Cs2SnSbH in P21/m, #11 by HSE -> computed direct band gap 1.01 eV, computed band gap in the presence of spin-orbit coupling 0.97 eV, computed spin-orbit-corrected direct band-gap energy 0.97 eV
CsP5 in Pmc21, #26 by HSE -> computed direct band gap 2.12 eV, computed band gap in the presence of spin-orbit coupling 2.11 eV
SrFeF5 in C2/c, #15 by HSE -> computed direct band gap 4.97 eV
CuAuSe2S2 in P21/m, #11 by HSE -> computed direct band gap 1.45 eV, computed band gap in the presence of spin-orbit coupling 0.92 eV, computed spin-orbit-corrected direct band-gap energy 1.49 eV